Calculated properties

Task: estimate the HSE06 on r2SCAN+rVV10 geometries result for layered hexagonal phase of AlN containing zinc at 8.33% and hafnium at 8.33% of the cation sites, constrained to stay flat (epitaxially strained to the (0001) plane of the wurtzite phase at 0% biaxial strain, single Al₄₀Zn₄Hf₄N₄₈ SQS) (remark: not checked against measurements).
Answer: highest filled level relative to the wurtzite film's (aligned at the anions) 0.97 eV and lowest empty level relative to the wurtzite film's (aligned at the anions) 0.50 eV